DFT-PBEsol gives ordered Ta0.5Nb0.5As0.5P0.5(010) [Imm2] (d_slab = 8.5 Å) a density of states within about 0.2 eV of the Fermi energy of 0.739 states/eV per atom.